Crystal; Space group; Case; Functional; Remark; γ_surf [J/m^2]
orthorhombic Au6 Hf11 N6; Pmmn; (001) surface; r2SCAN meta-GGA; -; 1.13
tetragonal O2 W5 Y2; I4/mmm; (109) surface; r²SCAN+rVV10; -; 2.78
hexagonal Rh2 Sb1 Te1; P-6m2; (10-10) surface; r²SCAN+rVV10; -; 1.00
monoclinic Ge2 Ir1 Ni1; P21; (101) surface, without spin polarization; r²SCAN+rVV10; -; 0.86
KSn6Ge24MoTe32; R3m; (0001) surface; r²SCAN+rVV10; -; 0.34
orthorhombic Ca1 La1 N1 O3 Si1; Pnma; (011) surface; r2SCAN meta-GGA; -; 1.29
tetragonal Ca2 Cd1 Sn1 Te4; P4/mmm; (201) surface; r²SCAN+rVV10; -; 0.52
CsGa4O(OH)3F8; Cm; (11-1) surface; r2SCAN meta-GGA; -; 0.59
orthorhombic As3 Br2 Cl1 Zn6; I212121; (110) surface; r2SCAN meta-GGA; -; 0.35
orthorhombic As2 Hf1; Pnma; (210) surface; r2SCAN meta-GGA; -; 0.97
hexagonal Hf9 In4 N6; P-6m2; (0001) surface; r2SCAN meta-GGA; -; 0.95
rhombohedral Ca2 Mg1 O6 Te1; R3; (0001) surface; r2SCAN meta-GGA; -; 0.93
tetragonal Cr1 Si1 Zr1; P4/nmm; (001) surface; r2SCAN meta-GGA; -; 2.00
orthorhombic Ga1 Ge1 Nb1; Cmcm; (010) surface; r2SCAN meta-GGA; -; 1.16
monoclinic O48 Pb15 Te1 Zr16; Cm; (001) surface; r2SCAN meta-GGA; -; 0.76
orthorhombic Cu1 Si1 Zr1; Pnma; (100) surface; r2SCAN meta-GGA; -; 2.24
cubic Cs2 F6 Ga1 Na1; Fm-3m; (111) surface; r2SCAN meta-GGA; -; 0.39
cubic Mg1 Nb1 Rh1 Zn1; F-43m; (311) surface; r2SCAN meta-GGA; may be polar; 1.80
tetragonal Cs1 In2 Sb1 Se2; P-4m2; (113) surface; r²SCAN+rVV10; -; 0.42
Ga2AlP3; P3m1; (11-21) surface; r2SCAN meta-GGA; -; 1.08
rhombohedral Bi1 Sb3 Te3; R-3m; (0001) surface; r²SCAN+rVV10; -; 0.16
TiO(NO3)2; Cmc21; (010) surface; r²SCAN+U+rVV10; -; 0.17
monoclinic C3 Ta2 Zr2; C2/m; (201) surface; r2SCAN meta-GGA; -; 2.48
cubic Co16 Ge12 Mo1 Nb15 Si4; I-43m; (110) surface, without spin polarization; r2SCAN meta-GGA; -; 2.57